Computed values

Nb$_4$Mo$_3$Pt (Pmmm, #47), under biaxial strain of +3% in the (001) plane
functional: PBEsol
lowest optical phonon frequency at Γ (imaginary shown as negative): 76.66 1/cm

rock-salt lead monosulfide, uniaxial [110] strain of +0.5%
functional: PBEsol
lowest optical phonon frequency at Γ (imaginary shown as negative): 63.97 1/cm

Ti2NbGa (Fm-3m)
functional: PBEsol
lowest optical phonon frequency at Γ (imaginary shown as negative): 170.3 1/cm
EPC constant λ: 0.463
electronic MFP λ$_e$ (T = 300 K): 3.783 nm

L12 Ni3Mn (Pm-3m)
functional: PBEsol
lowest optical phonon frequency at Γ (imaginary shown as negative): 221.2 1/cm

MoAs (molybdenum monoarsenide) (P6$_3$/mmc, #194)
functional: r2SCAN
lowest optical phonon frequency at Γ (imaginary shown as negative): 101.0 1/cm

PtGe3S4Se2Te2 (P1)
functional: rVV10
lowest optical phonon frequency at Γ (imaginary shown as negative): 57.07 1/cm

chalcopyrite lithium indium ditelluride, under biaxial strain of +1.6% in the (110) plane
functional: r2SCAN
lowest optical phonon frequency at Γ (imaginary shown as negative): 46.37 1/cm
one-third of the trace of the high-frequency dielectric tensor: 6.382
n$_∞$ (orientational average): 2.526

ZnBr$_3$ (C2, #5)
functional: WC
lowest optical phonon frequency at Γ (imaginary shown as negative): 30.05 1/cm

Zn$_4$Pt$_2$GaSi (P-6m2, #187)
functional: PET-OMAD-S (machine-learned potential)
lowest optical phonon frequency at Γ (imaginary shown as negative): -30.28 1/cm

ZrCu2Al (P63/mmc)
functional: MACE-MPA-0 (machine-learned potential)
lowest optical phonon frequency at Γ (imaginary shown as negative): 101.7 1/cm

Hf$_2$CSi (P6$_3$/mmc, #194)
functional: PBEsol
lowest optical phonon frequency at Γ (imaginary shown as negative): 65.01 1/cm

Li$_2$TaBiO$_6$ (R3, #146), under biaxial strain of +0.5% in the (0001) plane
functional: PBEsol
lowest optical phonon frequency at Γ (imaginary shown as negative): 154.7 1/cm
one-third of the trace of the high-frequency dielectric tensor: 6.120
n$_∞$ (orientational average): 2.474
birefringence (n$_e$ − n$_o$): 0.108